DFT results

At the HSE06 level, a nanosheet of Mn2Ga2Se5 (180°-twisted bilayer with Se directly above non-interfacial Se) shows a total magnetic moment per atom of 1.1 μ_B/atom.
At the r2SCAN level, Sr2FeCuO4 (C2/m) ((2,2) superlattice) (remark: not the ground state) shows a total magnetic moment per atom of 0.4 μ_B/atom.
According to HSE06, TiWMoCo (Imm2) has a total magnetic moment per atom of 0.4 μ_B/atom.
According to BEEF-vdW, CdNiSn2N4 (I-4) ((1,1) superlattice) has a total magnetic moment per atom of 0.3 μ_B/atom.
According to OFR2, Co2Cu (I4/mmm) has a total magnetic moment per atom of 1.1 μ_B/atom.
According to LDA, V2FeRu (P4/mmm) ((1,1) superlattice) has a total magnetic moment per atom of 0.3 μ_B/atom.
At the HLE17 level, MgZrCo2Ni2 (P-4m2) ((2,2) superlattice) shows a total magnetic moment per atom of 0.4 μ_B/atom.
According to PBEsol+SOC, anti-ThCr2Si2-type Gd2BiO2 has a total magnetic moment per atom of 2.8 μ_B/atom.